Computed values

Within transition-state theory on r²SCAN+rVV10, one NH3 molecule in As₂Se₃ in the amorphous state (at the migration bottleneck of one glass model, centred 2.27 Å from the nearest atom before gas insertion, tightest contact 2.64 Å from guest H to host Se) (remark: not checked against measurements; a learned potential made the glass; may hold only below about 10^4 Pa; a lower path may be missing; uncertain by an order of magnitude or more; a real film may be far more permeable) is found to have a log10 of the permeability in mol/(m s Pa) (that cell's, dilute gas, 25 °C) of -22.4.
A substitutional O atom (OSi) in c-silicon (total magnetization (μB): 1 for q = +1, 0 for q = 0) was studied in DD-r²SCAN (remark: it has rearranged away from the named sites; a lower electronic state was found; such barriers missed their lab check, and real ones can be far lower), where its classical capture barrier from the configuration-coordinate curves (hole capture at charge 0) equals 0.08 eV.
Ca/Sn co-substituted wurtzite GaN with cation-site fractions of 12.5% Ca and 12.5% Sn (stress-free, one Ga₃₆Ca₆Sn₆N₄₈ SQS, homogeneous ferroelectric reversal along the path through the layered-hexagonal nonpolar reference) was studied in DFT-LDA (remark: the same calculation in r2SCAN+rVV10 missed its lab check; real films switch at far lower fields), where its intrinsic coercive field from the path's steepest slope (forward) equals 31.0 MV/cm and its intrinsic coercive field from the path's steepest slope (backward) equals 30.4 MV/cm.
A Zr atom (in a molecule with no bond to the surface; bonded to 3 N and 5 C) of intact adsorbed ZrCp(NMe2)3 on α-cristobalite SiO₂(101) slab with single (Q3) silanols at a coverage of 4.9 nm⁻² (surface coverage 0.61 nm⁻²) was studied in r²SCAN ΔSCF on r²SCAN+rVV10 geometries (remark: its lab check passed, but had no case like this; its calibration, in a metal, may not carry over; at best metastable, as a reacted form is lower; less sure for a transition metal in a compound), where its core-level Zr 3d5/2 binding energy (from the vacuum level of the adsorbate-free surface, calibrated to one measured line) equals 186.20 eV.
Cu on the Zn site (CuZn) in ordered Mg₀.₅Zn₀.₅Se in P-4m2, No. 115 (ordered alloy) was studied in HSE06 hybrid DFT (remark: this method missed its lab check on levels), where its emission width at 300 K (electron capture at charge 0) equals 0.29 eV.
The recoil ejection of Hf from the surface of rearranged form of bare monoclinic HfO2(001) (kick 50° from the outward normal at a random open azimuth to the Hf atom, which has 5 Hf-O bonds to the surface and lies 0.92 Å below the highest atom, 1.06 nm² cell at 0 K) was studied in r2SCAN meta-GGA, where its mean length of its Hf-O bonds to the surface (before the kick) equals 2.05 Å, its Bader charge of the kicked Hf (before the kick) equals 2.56 e and its mean Bader charge of the O bonded to it (before the kick) equals -1.28 e.
Within HSE06 hybrid DFT, N on O's site with added H near the interface of amorphous Al2O3 on ZnO(11-20) (within ZnO, 2.3 Å from interface no. 1) (remark: one site in one model; the passivant doesn't stay bonded at the defect; this method missed its lab check) is found to have an isotropic N-14 hyperfine coupling of the atom with the most spin (charge state +3) of 35.0 MHz.
The reaction O-H* + WF6 → O-WF5* + HF (first ligand exchange) on hydroxylated bixbyite Y₂O₃(111), OH_br density = 3.1 nm⁻² (br = bridging) (A = 1.94 nm² per surface cell) was studied in transition-state theory on HSE06-D3(BJ)//r²SCAN+rVV10 (remark: r2SCAN+rVV10 missed its lab check on barriers; a higher saddle may lie on the way; a more strongly bound state lies off this path; other bonds change too), where its log10 of the rate constant of crossing the barrier in s⁻¹ (from the adsorbed state, 100 °C) equals -8.1, its log10 of the rate constant of crossing the barrier in s⁻¹ (from the adsorbed state, 200 °C) equals -3.7, its log10 of the rate constant of crossing the barrier in s⁻¹ (from the adsorbed state, 300 °C) equals -0.9 and its log10 of the rate constant of crossing the barrier in s⁻¹ (from the adsorbed state, 400 °C) equals 1.1.
Within HSE06 (partly with r²SCAN force constants) + T-matrix, Cu in an interstitial position (Cuᵢ) in magnesia in Fm-3m, No. 225 (defect charge of +1) (remark: not checked against measurements; the defect's scattering is probably a little low; a charged defect's resonance can depend on the cell's size; rough, as an atom is too loosely held to be harmonic) is found to have a lowest resonant phonon-scattering frequency (sharp or broad, from the scattering phase shifts) of 1.6 THz.
P on Si's site near the interface of nitrided SiO2 on the polar faces of 4H-SiC (3.3 Å from interface 1 into the 4H-SiC, Si-face (0001) 4H-SiC in contact with nitrided SiO₂) was studied in TASK (remark: one site in one model; the same calculation in HSE06 missed its lab check), where its transition level above valence band of 4H-SiC (+1/-1) equals 2.75 eV.
An O atom (bonded to 1 Ga and 2 Zn; 3.11 Å from the defect) at interstitial H (charge -1; as H on metal; nearest metals Ga at 1.8 Å, Zn at 1.8 Å, Zn at 2.8 Å, In at 2.9 Å and Ga at 3.1 Å) in a-In–Ga–Zn–O with cation ratio In:Ga:Zn = 1:3:2 was studied in HSE06 on r²SCAN geometries (remark: such values missed their lab check; a learned potential made the glass; usually not the lowest form at this charge), where its quadrupole coupling C_Q of ¹⁷O equals 5.51 MHz.
gaseous HfCl2(NH2) (name: amidodichlorohafnium) was studied in G0W0@ωB97X-D3(BJ)//ωB97X-D3(BJ) (remark: not checked against measurements), where its binding energy of occupied level 1 (counted from the highest, with levels of like energy grouped) equals 7.3 eV, its binding energy of occupied level 2 (counted from the highest, with levels of like energy grouped) equals 10.6 eV, its binding energy of occupied level 3 (counted from the highest, with levels of like energy grouped) equals 12.1 eV, its binding energy of occupied level 4 (counted from the highest, with levels of like energy grouped) equals 12.2 eV, its binding energy of occupied level 5 (counted from the highest, with levels of like energy grouped) equals 12.7 eV and its binding energy of occupied level 6 (counted from the highest, with levels of like energy grouped) equals 13.3 eV.
the dissociation of adsorbed (CH₃)₂NNH₂ into adsorbed CH₃N(CH₂)NH₂ and H on CH₂CHCH₂-precovered Mo(110) (2.7 CH₂CHCH₂ per nm²) (in-plane cell area 1.12 nm²) was studied in rev-vdW-DF2 (remark: this method missed its lab check on clean surfaces' barriers; any barrier to entering the layer is left out), where its energy of the transition state relative to the gas-phase reactant equals -0.59 eV.
Within r2SCAN meta-GGA, Si on Ge's site next to Y on Ge's site in alpha-quartz GeO2 in P3121 (charge -1) (remark: such values missed their lab check) is found to have an initial-state O 1s binding-energy shift from the perfect crystal (one atom 4.0 Å from the defect's centre) of -0.48 eV, an initial-state Ge 2p binding-energy shift from the perfect crystal (one atom 4.1 Å from the defect's centre) of -1.08 eV, an initial-state O 1s binding-energy shift from the perfect crystal (one atom 4.9 Å from the defect's centre) of -0.54 eV and an initial-state Ge 2p binding-energy shift from the perfect crystal (one atom 4.9 Å from the defect's centre) of -0.97 eV.
HCO(ads) on Rh(111) (1.9 CH3C5H4/nm² preadsorbed) (in-plane cell area 1.57 nm²) was studied in rev-vdW-DF2 (remark: this method missed its lab check on clean surfaces), where its formation energy (against CH4(g), H2O(g) and H2(g)) equals 1.16 eV.
one Ir adatom on monolayer MoS₂ stretched biaxially by 1.5% was studied in HSE06+D3(BJ)//r²SCAN+rVV10 (remark: the same calculation in r2SCAN+rVV10 missed its lab check on metal adatoms), where its adsorption energy from the free atom (negative if bound) equals -3.167 eV.
Within LAK with a full core hole on r²SCAN geometries, an O atom (of a hydroxyl; neighbours In at 2.12 Å (which has 5 O), Zn at 2.17 Å (5 O), In at 2.37 Å (6 O); H at 0.973 Å; 0.97 Å from the defect) at interstitial H (charge +1; as a hydroxyl; nearest metals Ga at 2.6 Å, Zn at 2.7 Å, In at 2.7 Å, In at 3.0 Å and In at 3.0 Å) in melt-quenched amorphous InGaZnO₄ (quench rate 270 K/ps) (1 eV smearing, energy calibration from the experimental ZnO peak position) (remark: such values missed their lab check; a learned potential made the glass; includes a lasting rearrangement of the glass) is found to have an onset of the O K-edge absorption (where the cross-section reaches 0.25 Mb) of 533.13 eV, a centroid of the O K-edge absorption (over 528 to 548 eV) of 539.37 eV, a peak energy of the O K-edge absorption (1st of 3 peaks) of 535.9 eV, a peak energy of the O K-edge absorption (2nd of 3 peaks) of 541.3 eV and a peak energy of the O K-edge absorption (3rd of 3 peaks) of 545.0 eV.
La-doped monoclinic HfO₂ (P21/c) with La on 6.25% of cation sites and charge-compensating vacancies on 1.56% of O sites (polar-phase (001) in-plane lattice, ε∥ = 0%, this phase in its lowest-energy epitaxial orientation, single quasirandom Hf₃₀La₂O₆₃ supercell) was studied in DFT (PBEsol) (remark: not checked against measurements), where its mean static permittivity (at fixed strain) equals 19.0, its static permittivity normal to the film (at fixed strain, with its long axis along the film's normal and its twofold axis in the film's plane) equals 16.2, its mean optical permittivity equals 4.97, its lowest principal static permittivity (at fixed strain) equals 15.9, its middle principal static permittivity (at fixed strain) equals 20.3 and its highest principal static permittivity (at fixed strain) equals 20.8.
O out-diffusion at the Al/Ru-terminated RuAl(110) surface (least strongly bound atom of the O adlayer (10.5 nm⁻², 8 per cell), from its lowest-energy site within 2.15 Å below the surface to its lowest-energy adsorption site, other adatoms remaining on the surface) was studied in r²SCAN+rVV10 on rescaled rev-vdW-DF2 geometries (remark: not checked against measurements; the slab may have a lower magnetic state; the saddle leads to a state with another adatom moved), where its overall barrier (without zero-point energy) equals 0.58 eV.
niobium mononitride in Fm-3m, No. 225 (under (110)[001] shear, all other stress components relaxed) was studied in r2SCAN meta-GGA (remark: in r2SCAN the structure is unstable, or nearly so, even before it's strained; past the peak, where the crystal may have given way), where its distance between the Nb-N neighbours that the load stretches most (at 49% shear strain) equals 2.428 Å.
Re on Al's site in GaAl3P4 in P-43m (an ordered alloy) was studied in HSE06 hybrid DFT (remark: spin-orbit coupling matters here, and is left out; less sure for a partly filled d or f shell; a charge may not be stable), where its transition level above valence band (+2/+1) equals 0.21 eV and its transition level below conduction band (+2/+1) equals 2.10 eV.
the reaction 1/2 [ScBr3]2(g) + 5/4 Si2H6(g) → ScSi(s) + 3/2 SiBr2(g) + 15/4 H2(g) was studied in r²SCAN+rVV10//rev-vdW-DF2 (remark: this method missed its lab check, putting depositions too far uphill), where its electronic reaction energy equals 3.63 eV, its reaction free energy with each gas at 1 bar (200 °C) equals 1.50 eV, its reaction free energy with each gas at 1 bar (300 °C) equals 1.11 eV and its reaction free energy with each gas at 1 bar (400 °C) equals 0.71 eV.
Pt in an interstitial position (Ptᵢ) in cubic calcium fluoride (using elemental reference phases for the atomic chemical potentials) was studied in rev-vdW-DF2 with HSE06 band edges (remark: a lower state may be missing; not checked against measurements), where its formation energy with Fermi level in mid gap equals 6.60 eV and its most stable charge with Fermi level in mid gap equals 0.00 e.
Within r²SCAN+rVV10, polar orthorhombic (Pca21) ZrO2 with Ba on 3.12% of the cation sites and Mo on 3.12% of the cation sites (stress-free, one quasi-random Zr30BaMoO64 cell, single domain, axis 1 the long one and 3 along the polarization as counted from fluorite) (remark: not checked against measurements; uncertain, as one strain is very soft) is found to have a piezoelectric constant d33 of -4.0 pm/V, a piezoelectric constant d31 of -8.5 pm/V, a piezoelectric constant d32 of -2.0 pm/V, a piezoelectric constant d15 of -4.4 pm/V and a piezoelectric constant d24 of 11.1 pm/V.